Simulation summary

Q: What does rev-vdW-DF2 give for a film with its surfaces parallel to the (101) planes of Ca<sub>5</sub>Ag<sub>4</sub>Zn (~7 Å thick ({510} of the parent cubic lattice))?
A: The electronic DOS in a window of about ±0.2 eV centered on the Fermi energy is 0.609 states/eV per atom.

Q: What does PBEsol+SOC give for a film with its surfaces parallel to the (0001) planes of cobalt(III) selenide (Co<sub>2</sub>Se<sub>3</sub>) (~10 Å thick) (remark: doubtful: the cells may differ in a second way, such as a distortion that only some of them made, so their differences needn't come from the stated change)?
A: The electronic DOS in a window of about ±0.2 eV centered on the Fermi energy is 0.730 states/eV per atom.

Q: What does r2SCAN+SOC give for TaW<sub>2</sub>Mo (110) in Fm-3m, no. 225 (4.5-Å-thick slab)?
A: The electronic DOS in a window of about ±0.2 eV centered on the Fermi energy is 0.868 states/eV per atom.

Task: estimate the r2SCAN+rVV10+SOC result for TiW3 in R-3m.
Answer: electronic DOS in a window of about ±0.2 eV centered on the Fermi energy 0.833 states/eV per atom and ⟨v<sub>F</sub>⟩ 4.428 10⁵ m/s

Q: What does HSE give for a (10-10) film of Pd2Te3 (about 11 Å thick, with Se for the outermost Te)?
A: The electronic DOS in a window of about ±0.2 eV centered on the Fermi energy is 0.223 states/eV per atom.

Task: estimate the GGA-PBEsol result for PdNi<sub>4</sub> in C2/m, no. 12.
Answer: electronic DOS in a window of about ±0.2 eV centered on the Fermi energy 1.656 states/eV per atom, near-E<sub>F</sub> spin polarization -80.15 % and largest local spin magnetic moment μ<sub>spin</sub> 0.673 μB

Q: What does SG4 give for LaSc<sub>2</sub>Ga<sub>4</sub> in Immm, no. 71?
A: The electronic DOS in a window of about ±0.2 eV centered on the Fermi energy is 0.640 states/eV per atom.

Q: What does r2SCAN+SOC give for TiVMo<sub>2</sub>N<sub>4</sub> in P-6m2, no. 187?
A: The electronic DOS in a window of about ±0.2 eV centered on the Fermi energy is 0.402 states/eV per atom.